Simulation summary

Task: estimate the PBE result for Ge3 N8 Sn3 (space group No. 6) (remark: doubtful).
Answer: harmonic mean of the directional hole effective masses 1.633 m0

Q: What does r²SCAN give for Cd1 Hg1 Te3 Zn1 (space group No. 156)?
A: The harmonic mean of the directional hole effective masses is 0.152 m0.

Q: What does PBEsol give for Al1 Ga1 O6 Y2 (space group No. 146) (remark: doubtful)?
A: The harmonic mean of the directional hole effective masses is 1.084 m0.

Q: What does PBE give for Hf1 Li2 O6 W1 (space group No. 146) ([0001], [1-100] shear strain component = +3%) (remark: doubtful)?
A: The harmonic mean of the directional hole effective masses is 2.411 m0.

Task: estimate the LDA result for Ta2SbVO10 (space group Pm).
Answer: harmonic mean of the directional hole effective masses 1.759 m0

Q: What does PBE give for K2 Se3 (space group No. 36) (under biaxial strain of -3% in the (010) plane, other dimensions fixed)?
A: The harmonic mean of the directional hole effective masses is 1.427 m0, the E_strained − E_unstrained is 8.746 meV/atom and the mean in-plane normal stress in the tension-positive convention is -1.352 GPa.

Q: What does PBEsol give for LaTa3O9 (space group C2/m) (-1.6% uniaxial strain along [001]) (remark: doubtful)?
A: The harmonic mean of the directional hole effective masses is 1.605 m0.

Q: What does PBEsol give for Ge1 O8 Si2 Zr1 (space group No. 5) ((100)-plane biaxial strain: -3%) (remark: doubtful)?
A: The harmonic mean of the directional hole effective masses is 2.918 m0.

Q: What does vdW-DF-cx give for cubic perovskite BaTiO3 ([001], [110] shear strain component = +0.75%) (remark: doubtful)?
A: The harmonic mean of the directional hole effective masses is 1.115 m0.

Q: What does LDA give for Al2 Mg1 S2 Se2 (space group No. 166) ((0001)-plane biaxial strain: -2.4%)?
A: The harmonic mean of the directional hole effective masses is 0.828 m0, the E_strained − E_unstrained is 10.65 meV/atom and the mean in-plane normal stress in the tension-positive convention is -3.378 GPa.

Task: estimate the PBEsol result for Al1 Ga2 O6 Sc1 (space group No. 1) (remark: doubtful).
Answer: harmonic mean of the directional hole effective masses 3.290 m0

Task: estimate the WC result for cubic BaCl2.
Answer: harmonic mean of the directional hole effective masses 1.155 m0

Task: estimate the r²SCAN result for phase III Na2SO4.
Answer: harmonic mean of the directional hole effective masses 3.345 m0

Q: What does mBJ give for CuPt-ordered InGaP2 (space group No. 160)?
A: The harmonic mean of the directional hole effective masses is 0.272 m0.

Task: estimate the PBEsol result for BaHgTe2 (space group R-3m) (remark: doubtful: the gap is so narrow that the bands may be inverted).
Answer: harmonic mean of the directional hole effective masses 0.105 m0

Q: What does PBE give for RbO4Cl (space group F-43m) (+2.4% biaxial strain in the (001) plane, other dimensions held) (remark: doubtful)?
A: The harmonic mean of the directional hole effective masses is 3.681 m0.

Task: estimate the PBE result for Ca1 O2 Sr1 (space group No. 166) (uniaxial [0001] strain of +2.4%, laterally clamped).
Answer: harmonic mean of the directional hole effective masses 0.862 m0, E_strained − E_unstrained 5.077 meV/atom and uniaxial tensile stress (negative in compression) 4.269 GPa

Task: estimate the PBEsol+D3(BJ) result for H2ZnSO5 (space group P-1) (-3.6% biaxial strain in the (100) plane) (remark: doubtful: the differences between the cells may be largely numerical noise or rounding).
Answer: harmonic mean of the directional hole effective masses 2.165 m0

Task: estimate the PBE result for YBaPI2 (space group P-6m2) (at 6 GPa).
Answer: harmonic mean of the directional hole effective masses 0.185 m0

Task: estimate the mBJ result for Ca2 Cl7 Rb3 (space group No. 139) (remark: doubtful).
Answer: harmonic mean of the directional hole effective masses 3.362 m0

Task: estimate the PBEsol result for Mg1 O6 Sr1 Ti2 (space group No. 225) (remark: doubtful).
Answer: harmonic mean of the directional hole effective masses 1.246 m0

Task: estimate the PBEsol result for Cl3 Cs2 I3 Pb2 (space group No. 115).
Answer: harmonic mean of the directional hole effective masses 0.356 m0

Task: estimate the LDA result for Al1 As3 In2 (space group No. 119).
Answer: harmonic mean of the directional hole effective masses 0.062 m0

Q: What does PBEsol give for Ca4 O1 P1 Sb1 (space group No. 107) (under biaxial strain of +1.6% in the (001) plane, other dimensions fixed)?
A: The harmonic mean of the directional hole effective masses is 0.330 m0, the E_strained − E_unstrained is 5.248 meV/atom and the mean in-plane normal stress in the tension-positive convention is 2.177 GPa.

Q: What does TPSS give for HgSO4 (space group F-43m) (at 6 GPa)?
A: The harmonic mean of the directional hole effective masses is 4.746 m0.

Q: What does PBEsol give for Cd1 O4 S1 (space group No. 63) (using the MgSO4 cell parameters)?
A: The harmonic mean of the directional hole effective masses is 1.264 m0.

Q: What does PBE give for In3 Lu1 O6 (space group No. 146) (remark: doubtful)?
A: The harmonic mean of the directional hole effective masses is 2.277 m0.

Task: estimate the LDA result for Ga1 N2 Sc1 (space group No. 166) (-1.5% uniaxial deformation along [11-20]).
Answer: harmonic mean of the directional hole effective masses 0.658 m0

Q: What does PBEsol give for Rh2O3 (space group R-3c)?
A: The harmonic mean of the directional hole effective masses is 2.120 m0.

Task: estimate the PBE result for Pb2ZrTiO6 (space group P4/mmm).
Answer: harmonic mean of the directional hole effective masses 0.465 m0

Task: estimate the PBE result for Hf1 O6 Pb1 Sn1 Sr1 (space group No. 47) (pressure: 9 GPa).
Answer: harmonic mean of the directional hole effective masses 0.599 m0

Task: estimate the PBEsol result for ZnS (space group P63mc) (+3% biaxial strain in the (0001) plane).
Answer: harmonic mean of the directional hole effective masses 0.374 m0, E_strained − E_unstrained 15.44 meV/atom and mean in-plane normal stress in the tension-positive convention 4.411 GPa
When unstrained ZnS (phase not stated) is measured, the hole mass is 0.57 m_e (weighted average).